With HSE06+D3, we obtain for PdS2Cl6 [P-1] (at 3 GPa) a lowest optical phonon at the zone centre (negative if imaginary) of 61.32 cm⁻¹.

Calculations on AuZn5 [P-62m] with MACE-MPA-0 (machine-learned potential) yield a formation energy of -0.10 eV per atom.

Calculations on Hg3I2Sb2 [P-1] with LDA yield a volume of 30.5 Å³ per atom.

With HSE06, we obtain for HLiSZn [R-3m] a theoretical band gap of 3.73 eV.

With r2SCAN, we obtain for Al2BaGa2O8Sr [P-3] a mean electron effective mass of 0.40 electron masses.

Calculations on YbHgSn [P63mc] (+2% biaxial strain in the (0001) plane) with r2SCAN+SOC yield an energy relative to the unstrained cell of 8.584 meV/atom and a mean in-plane stress, positive in tension of 2.467 GPa.

With rev-vdW-DF2, we obtain for Ir2MgTa [I4/mmm] a theoretical band gap of 0.00 eV.

Calculations on HfN4Ti2Zr [Cmmm] with r2SCAN yield a density of states within about 0.2 eV of the Fermi level of 0.420 states/eV per atom.

Calculations on AsMgPd5 [P4/mmm] with MACE-MPA-0 (machine-learned potential) yield a shear modulus (Hill average) of 51.62 GPa, a Young's modulus (Hill average) of 136.0 GPa, an elastic constant C11 of 173.3 GPa, an elastic constant C12 of 100.8 GPa, an elastic constant C13 of 96.94 GPa and an elastic constant C33 of 181.3 GPa.

With rVV10, we obtain for Pt2S5SeZr [P3m1] a lowest optical phonon at the zone centre (negative if imaginary) of 28.09 cm⁻¹.

With rVV10, we obtain for GeIn2PbTe2 [Cm] ((001) in-plane biaxial strain of +2%) an energy relative to the unstrained cell of 5.331 meV/atom and a mean in-plane stress, positive in tension of 1.143 GPa.

Calculations on Al4PAs2Sb [P-42m] with GAM yield a formation energy of 0.22 eV per atom.